1. In2MgTe2Se2 in C2: r2SCAN+rVV10 and r2SCAN polaron mass for holes 0.50 m_0
2. zinc telluride in P63mc: r2SCAN+rVV10 and r2SCAN polaron mass for holes 0.78 m_0
3. Ba3SbBO3 in P63/mmc: r2SCAN+rVV10 and r2SCAN polaron mass for holes 1.8 m_0
4. MgBe2Se3 in Cc: r²SCAN polaron mass for holes 0.96 m_0
5. BiCa2Ba2SbO in I4mm: r2SCAN+rVV10 and r2SCAN polaron mass for holes 0.29 m_0
6. AuCoO2 in R-3m: r2SCAN+U polaron mass for holes 0.60 m_0
7. MgBi4O9 in P2/c: r²SCAN polaron mass for holes 5.4 m_0
8. wurtzite-derived WZn3N4: r²SCAN polaron mass for holes 2.0 m_0
9. Bi2Sr4O in P21/m: r2SCAN+rVV10 and r2SCAN polaron mass for holes 0.39 m_0
10. MgGeP2 in I-42d: r²SCAN polaron mass for holes 0.46 m_0
11. NiTiGe half-Heusler: r²SCAN polaron mass for holes 1.2 m_0
12. barium uranate in Pbcm: r²SCAN polaron mass for holes 9.6 m_0